SnTi$_2$Sr$_3$O$_9$ (P-3m1), Zr$_{Ti}$ center, 1 in 4
functional: DFT (r2SCAN)
a: 5.650 Å
c: 6.936 Å
mean dopant-site bond length (CN = 6): 2.057 Å
lattice volume change on a per-atom basis: 3.054 %